Calculated properties

According to r2SCAN, BaBiO3 (P-1) has a ΔEf of -2.03 eV atom⁻¹.

According to TM, ErCo2Si2 (I4/mmm) (remark: doubtful: it includes the strain energy of another functional's geometry) has a ΔEf of -0.84 eV atom⁻¹.

At the r2SCAN level, orthorhombic InS shows a ΔEf of -0.70 eV atom⁻¹. Experiment gives it a formation enthalpy of -138.1 kJ/mol, or -0.7157 eV/atom (298.15 K).

According to LDA, PbSn2Te3 (Immm) (remark: doubtful: it includes the strain energy of another functional's geometry) has a ΔEf of -0.28 eV atom⁻¹.

According to HSE06, Li3Al2GaS6 (Cm) has a ΔEf of -1.19 eV atom⁻¹.

At the r2SCAN level, GaAl3PSb3 (R3m) shows a ΔEf of -0.28 eV atom⁻¹.

According to HSE06, LaPt2SnP (P4/nmm) (remark: doubtful: it includes the strain energy of another functional's geometry) has a ΔEf of -1.13 eV atom⁻¹.

According to PET-OMAD-S (machine-learned potential), Zr8Ga4BC3 (R-3m) has a ΔEf of -0.73 eV atom⁻¹.

At the SevenNet-l3i5 (machine-learned potential) level, Sr2CuF8 (C2/m) shows a ΔEf of -2.67 eV atom⁻¹.

According to BEEF-vdW, CdHgGeSiP4 (I-4) has a ΔEf of -0.05 eV atom⁻¹.

At the PBEsol level, K8Na3Tl13 (R-3m) shows a ΔEf of -0.15 eV atom⁻¹.

According to LDA, RbCaBrI2 (P2_1/m) (remark: doubtful: it includes the strain energy of another functional's geometry) has a ΔEf of -1.96 eV atom⁻¹.

According to PBEsol+D3(BJ), SrSnO3 (R-3c) (remark: doubtful: it includes the strain energy of another functional's geometry) has a ΔEf of -2.44 eV atom⁻¹.

According to r2SCAN+SOC, Zr2CuZn6 (P-3m1) has a ΔEf of -0.24 eV atom⁻¹.

At the PBEsol level, PbSn5Se2S4 (C2) shows a ΔEf of -0.46 eV atom⁻¹.

At the PBEsol level, SrPb2F6 (Immm) shows a ΔEf of -2.88 eV atom⁻¹.

According to HSE06, RbNa2As (Pmmn) has a ΔEf of -0.43 eV atom⁻¹.

At the SevenNet-l3i5 (machine-learned potential) level, a sheet of Hf2VS4Se2 (C2/m) (1 layer) (remark: doubtful: it includes the strain energy of another functional's geometry) shows a ΔEf of -1.22 eV atom⁻¹.

At the SCAN+rVV10 level, Pt2SeS3 (P-3m1) shows a ΔEf of -0.57 eV atom⁻¹.

At the r2SCAN+D3(BJ) level, Al5GaTe6 (Cm) shows a ΔEf of -0.43 eV atom⁻¹.

According to PBEsol+D3, CdMgZnO3 (Cmc2_1) (remark: doubtful: it includes the strain energy of another functional's geometry) has a ΔEf of -1.73 eV atom⁻¹.

At the MACE-MPA-0 (machine-learned potential) level, TaCu5 (P4/mmm) (remark: doubtful: it relaxed to a cell whose proportions differ from the given one's by over 8%) shows a ΔEf of 0.05 eV atom⁻¹.

At the BEEF-vdW level, MgAu6Zn5 (Immm) (remark: doubtful: it includes the strain energy of another functional's geometry) shows a ΔEf of -0.23 eV atom⁻¹.

At the rev-vdW-DF2 level, InAl4GaSe5S (Cm) shows a ΔEf of -0.71 eV atom⁻¹.

According to PBEsol, Y3MnAl3Ge2 (P-62m) has a ΔEf of -0.68 eV atom⁻¹.

According to r2SCAN+rVV10, HfNb2Te6 (C2/m) has a ΔEf of -0.62 eV atom⁻¹.

At the SevenNet-0 (machine-learned potential) level, Ca3Hf2SnN6 (C2/m) shows a ΔEf of -1.22 eV atom⁻¹.

According to HSE06, LaNiGa (P6_3/mmc) (remark: doubtful: it includes the strain energy of another functional's geometry) has a ΔEf of -0.53 eV atom⁻¹.

At the MACE-MPA-0 (machine-learned potential) level, Y4CBiSb (Cmcm) shows a ΔEf of -0.77 eV atom⁻¹.

According to PBEsol, BaSrTa2N2O4 (Cm) has a ΔEf of -2.51 eV atom⁻¹.

According to PET-OMat-S (machine-learned potential), RhCo (P4mm) has a ΔEf of 0.06 eV atom⁻¹.

At the PBEsol level, SrCa3Zn4O8 (Pm) shows a ΔEf of -2.22 eV atom⁻¹.